Computed values

According to GGA-PBE, NiCu3 (R-3m) (remark: doubtful: it includes the strain energy of another functional's geometry) has an energy of formation of 0.1 eV per atom.
At the LDA level, ordered W₀.₅Mo₀.₅O₃ (No. 38) (remark: doubtful: it includes the strain energy of another functional's geometry) shows an energy of formation of -2.3 eV per atom.